a-InGaZnO4 (cooling rate 3 K/ps), O atom (bonded to 1 In, 1 Ga and 2 Zn; 2.88 Å from the defect) at interstitial H (charge -1; as H on metal; nearest metals In at 1.7 Å, Zn at 2.5 Å, Ga at 2.7 Å, Ga at 2.7 Å and Ga at 3.6 Å)
functional: DFT-r2SCAN
remark: not checked against measurements; a learned potential made the glass; usually not the lowest form at this charge; includes a lasting rearrangement of the glass; without the cell's charged background, about 0.2 eV higher per unit of positive charge; with the core hole its sign may differ
initial-state O 1s core-level binding energy shift relative to the O average in the defect-free film: 0.34 eV
initial-state ΔBE(O 1s) vs. the same atom without the defect: -0.04 eV